Calculated properties

[PBEsol] Ga2Mn3Lu3Si [P-6], -1% biaxial strain in the (0001) plane: electronic DOS in a window of about ±0.2 eV centered on the Fermi energy = 0.902 states/eV per atom, spin polarisation near the Fermi level = -40.87 %, max. atomic spin moment ms = 2.516 μB, strain energy per atom = 1.298 meV atom⁻¹, avg. in-plane stress (+ = tension) = -1.173 GPa
[r2SCAN+rVV10] B2 AlRh: electronic DOS in a window of about ±0.2 eV centered on the Fermi energy = 0.237 states/eV per atom, mean magnitude of the group velocity on the Fermi surface = 6.143 10⁵ m/s, direction-averaged Drude plasma frequency = 4.949 eV, mean ρ0 × λ over crystal directions = 17.58 10⁻¹⁶ Ω m²
[TPSS] Nb2AsP [Imm2], +0.5% uniaxial strain along [100] (remark: doubtful): electronic DOS in a window of about ±0.2 eV centered on the Fermi energy = 0.174 states/eV per atom
[AM05] NiRuSi4 [R-3m], at 3 GPa: electronic DOS in a window of about ±0.2 eV centered on the Fermi energy = 0.337 states/eV per atom
[LAK] Ti5CN4 [C2/m]: electronic DOS in a window of about ±0.2 eV centered on the Fermi energy = 0.348 states/eV per atom
[PBEsol] CuMoTi [F-43m]: electronic DOS in a window of about ±0.2 eV centered on the Fermi energy = 1.420 states/eV per atom, mean magnitude of the group velocity on the Fermi surface = 1.895 10⁵ m/s, spin polarisation near the Fermi level = -6.21 %, max. atomic spin moment ms = 1.082 μB
[GFN1-xTB (tight binding)] Si2CGe [P3m1], +0.8% uniaxial strain along [11-20]: electronic DOS in a window of about ±0.2 eV centered on the Fermi energy = 0.065 states/eV per atom, strain energy per atom = 0.474 meV atom⁻¹, uniaxial stress (tension positive) = 1.230 GPa
[LDA] Al2B3N4Sb [Cm], at 4.5 GPa: electronic DOS in a window of about ±0.2 eV centered on the Fermi energy = 0.099 states/eV per atom